First-principles data

When one adsorbed Cu atom at a step along the close-packed direction of Cu(100) with an alternating Cu–W edge is calculated with transition-state theory on PBEsol (remark: the same calculation in r2SCAN+rVV10 missed its lab check on barriers; the added element's arrangement is assumed), the step-edge diffusion hop rate per path along the lower side of the step at 25 °C is 1.6e+08 s⁻¹, the step-edge diffusion hop rate per path along the lower side of the step at 100 °C is 1.2e+09 s⁻¹, the step-edge diffusion hop rate per path along the lower side of the step at 250 °C is 1.2e+10 s⁻¹ and the step-edge diffusion hop rate per path along the lower side of the step at 400 °C is 4.2e+10 s⁻¹.